MgSi₂B₁₂ (No. 39) by r2SCAN → net spin moment 0.00 μB/atom
NaTh2S3 (P63/mmc) by r2SCAN → highest magnetic moment on any atom 0.16 μ_B, magnetic polarization J 0.00 T, absolute spin polarisation at the Fermi level 0.00 %, energy by which FM order is favored over the best competing order -4 meV per magnetic atom